Within HSE, BaSrO4 (space group Cmmm) is found to have a calculated smallest direct gap of 4.25 eV.
As measured, Sn2La2O7 (Fd-3m) has a band gap of 4.3 eV (pyrochlore). Within HSE, pyrochlore Sn2La2O7 is found to have a calculated smallest direct gap of 4.40 eV.
Within HSE, Ca2O2F2 (space group Cmce) is found to have a calculated smallest direct gap of 5.72 eV.
AlMg2CuSe4 (space group I-42m) was studied in HSE, where its calculated smallest direct gap equals 2.76 eV.
Within HSE, BaPbB2O6 (space group R-3) is found to have a calculated smallest direct gap of 4.17 eV.
Within HSEsol, Al2CuAgTe4 (space group I-4) is found to have a calculated smallest direct gap of 2.13 eV, a calculated E_gap with SO coupling of 1.91 eV, a D_calc of 5.41 g cm⁻³ and a decomposition energy ΔEd (compound minus competing phases) of 5 meV per atom.
Within HSE, ZnBa3O4 (space group Pnma) is found to have a calculated smallest direct gap of 4.42 eV and a calculated E_gap with SO coupling of 4.42 eV.
Within HSE, Li2ZnGeTeS3 (space group P1) is found to have a calculated smallest direct gap of 3.11 eV.
In the lab, CdSiAs2 (I-42d) shows a band gap of 1.52 eV. Within r²SCAN, chalcopyrite CdSiAs2 is found to have a calculated smallest direct gap of 1.07 eV.
triclinic Mg2B2O5 was studied in HSE, where its calculated smallest direct gap equals 7.30 eV.
Within r²SCAN, Mo2ZrO8 (space group P-3m1) is found to have a calculated smallest direct gap of 3.70 eV.
Within HSE, WZr3N6 (space group Iba2) is found to have a calculated smallest direct gap of 2.38 eV and a calculated E_gap with SO coupling of 2.35 eV.
GeAsSe (space group Pnna) was studied in HSE, where its calculated smallest direct gap equals 2.42 eV.
Within HSE, Ag3TaS4 (space group P-43m) is found to have a calculated smallest direct gap of 3.33 eV.
MoZnN2 (space group P63mc) was studied in HSE, where its calculated smallest direct gap equals 2.04 eV.
Within HSE, NbCaO4 (space group P21/c) is found to have a calculated smallest direct gap of 3.85 eV, a D_calc of 4.33 g cm⁻³ and a decomposition energy ΔEd (compound minus competing phases) of 85 meV per atom.